formula  space group  functional  result
Y6Al2SiS14  P3  HSE06  computed lowest direct bandgap 3.59 eV; computed Eg^SOC 3.39 eV
K2ZrTiO5  Cmc21  r2SCAN  computed lowest direct bandgap 4.05 eV